Simulation summary

a-SiO2 terminated by OH at an areal density of 4.1 nm⁻², band of the antisymmetric C-H stretch of CH2 bonded to C and N (the lower in wavenumber of 2 such; one mode per cell) at the reacting site before the step O-H* + (O)2Hf(NEtMe)2* → (O)3Hf(NEtMe)* + HNEtMe (earlier: Hf(NEtMe)4 binds at O-H and loses NEtMe as HNEtMe, then the grafted group loses NEtMe as HNEtMe to another O-H), 1.5 nm² cell | r2SCAN+rVV10 (remark: such values missed their lab check in r2SCAN+rVV10; one small patch, and a learned potential made the glass) | harmonic normal-mode frequency 2964 1/cm | Morse estimate of the anharmonic vibrational wave number 2826 1/cm | ν̃_harm with H replaced by ²H 2198 1/cm